Computed values

When a CdSSe (Se content 81.25%)/InAs0.5625P0.1875Sb0.25 heterostructure on GaSb(110) is calculated with HSE06+SOC, the hole barrier from the first layer into the second is -1.13 eV, the computed first layer's gap is 1.44 eV and the computed second layer's gap is 0.201 eV.

We ran r2SCAN+rVV10 on cubic lanthanum dihydride (111) with a cubic lanthanum monosulfide (100) overlayer and found that its work of separation is 0.868 J/m², its shortest distance across is 2.46 Å and its contact potential is -0.532 eV.

When I-42d AgAlTe2(110) on I-42d SiO2(100) is calculated with r2SCAN+rVV10, the shortest distance across is 1.71 Å.

When the orthorhombic Ag2BaSnS4(001)/monoclinic tantalum pentoxide (111) heterojunction is calculated with r2SCAN+rVV10 with HSE06 band edges, the valence offset (film less substrate) is 3.00 eV and the conduction offset (film less substrate) is -0.368 eV.

We ran r2SCAN+rVV10 on Fm-3m PtSn2(111) on P-3m1 SrMg2N2(0001) and found that its shortest distance across is 2.18 Å and its interface dipole is 1.69 eV.

When tetragonal NaMgAs(001) with a fcc copper(111) overlayer is calculated with r2SCAN+rVV10, the shortest distance across is 2.55 Å and the interface dipole is 2.87 eV.

We ran r2SCAN+rVV10 on monoclinic bismuth vanadate (110) with an α-BiNbO4(110) overlayer and found that its shortest distance across is 2.16 Å.

When cubic calcium fluoride (111) with a rhombohedral RbYS2(11-20) overlayer is calculated with r2SCAN+rVV10, the work of separation is 0.527 J/m², the shortest distance across is 2.24 Å and the interface dipole is 0.102 eV.

When chalcopyrite CuBS2(110) with a trigonal lanthanum oxide (0001) overlayer is calculated with r2SCAN+rVV10, the work of separation is 0.948 J/m², the shortest distance across is 1.36 Å and the interface dipole is -1.20 eV.

When MoS2 on HfSe3 is calculated with r2SCAN+rVV10 with HSE06 band edges (remark: this method failed a lab check: barrier for holes), the hole barrier from the lower sheet into the upper is 0.523 eV.

We ran r2SCAN+rVV10 on Fm-3m TaC(100) on Pnma PtSi(100) and found that its work of separation is 2.32 J/m², its shortest distance across is 1.85 Å and its contact potential is -1.54 eV.

When α-W(110) with an orthorhombic zirconium monosilicide (010) overlayer is calculated with r2SCAN+rVV10, the work of separation is 5.21 J/m², the shortest distance across is 2.50 Å and the contact potential is -0.417 eV.

We ran r2SCAN+rVV10 with HSE06 band edges on a palladium disulfide/bismuth oxybromide heterobilayer (remark: this method failed a lab check: barrier for holes) and found that its hole barrier from the lower sheet into the upper is -1.74 eV.

We ran r2SCAN+rVV10 on P4/mmm MnPt(110) on P-4m2 InGaSb2(100) [zincblende (110)] (remark: this method failed a lab check: work of separation) and found that its work of separation is 2.01 J/m².

When Pbam PbZrO3(100) on Pnnm In4Se3(010) is calculated with r2SCAN+rVV10, the work of separation is 0.610 J/m², the shortest distance across is 2.16 Å and the interface dipole is -1.97 eV.

When Ga on AlSb(110) is calculated with r2SCAN, the interface energy is 0.605 J/m².

When an Er3Si5/silicon(001) Schottky contact is calculated with r2SCAN with HSE06 band edges (remark: 4f levels left out), the electron barrier is 0.176 eV and the hole barrier is 0.943 eV.

When chalcopyrite silver indium telluride (110) with a monoclinic hafnium triselenide (001) overlayer is calculated with r2SCAN+rVV10, the work of separation is 0.223 J/m², the shortest distance across is 3.66 Å and the interface dipole is 0.00265 eV.

When L12 trinickel silicide (100) with a bcc lithium(100) overlayer, coincidence cell 2 is calculated with r2SCAN+rVV10, the work of separation is 2.74 J/m², the shortest distance across is 2.40 Å and the contact potential is -1.94 eV.

When I4/mmm Ca2ZnN2(001) on Fd-3m Ge(100) is calculated with r2SCAN+rVV10, the work of separation is 0.843 J/m², the shortest distance across is 1.85 Å and the interface dipole is -2.52 eV.

We ran HSE06+SOC on an AlGaP (Al content 6.25%)/In0.1875Ga0.8125As0.375P0.625 heterostructure on GaP(001) and found that its electron barrier from the first layer into the second is -0.0167 eV, its hole barrier from the first layer into the second is -0.444 eV, its computed first layer's gap is 2.22 eV and its computed second layer's gap is 1.76 eV.

We ran r2SCAN on the (21-34) La3YO6 surface (R-3, No. 148) and found that its surface energy is 0.98 J/m2.

We ran HSE06 on Ca2SF2 (P-3m1, No. 164) and found that its computed band gap is 4.78 eV.

We ran r2SCAN+rVV10 on tetragonal digallium pentatelluride (100) with a cubic HfRu(111) overlayer (remark: this method failed a lab check: work of separation) and found that its work of separation is 2.99 J/m².

We ran r2SCAN+rVV10 on I41/amd Sn(100) on P-6m2 WN(10-10), fit 3 and found that its work of separation is 0.812 J/m², its shortest distance across is 2.35 Å and its contact potential is -0.903 eV.

We ran r2SCAN+rVV10 with HSE06 band edges on P63/m Ba4Ta2O9(0001) on P21/c SrBiO3(011) and found that its valence offset (film less substrate) is -1.65 eV and its conduction offset (film less substrate) is 2.86 eV.

We ran r2SCAN+rVV10 on zircon-type hafnium silicate (110) with a hexagonal ruthenium(10-11) overlayer (remark: this method failed a lab check: work of separation) and found that its work of separation is 1.43 J/m².

We ran r2SCAN+rVV10 on NaCl-type thorium monoselenide (100) with a L12 ScRh3(100) overlayer, coincidence cell 2 and found that its work of separation is 3.57 J/m², its shortest distance across is 2.39 Å and its contact potential is 2.27 eV.

We ran r2SCAN+rVV10 with HSE06 band edges on the tetragonal germanium dioxide (110)/cubic lanthanum nitride (100) heterojunction, coincidence cell 2 and found that its valence offset (film less substrate) is -2.97 eV and its conduction offset (film less substrate) is 0.138 eV.

We ran r2SCAN+rVV10 with HSE06 band edges on the orthorhombic K2PtS2(001)/cubic strontium oxide (100) heterojunction and found that its valence offset (film less substrate) is 0.574 eV and its conduction offset (film less substrate) is -1.80 eV.

When Re(0001) on ZrO2(001) (tetragonal zirconia structure) is calculated with r2SCAN+rVV10 with HSE06 band edges, the electron barrier is 1.39 eV.

When AlB2-type yttrium disilicide (10-10) with a hexagonal PtSb(10-11) overlayer, coincidence cell 3 is calculated with r2SCAN+rVV10, the work of separation is 2.46 J/m², the shortest distance across is 2.32 Å and the contact potential is 0.248 eV.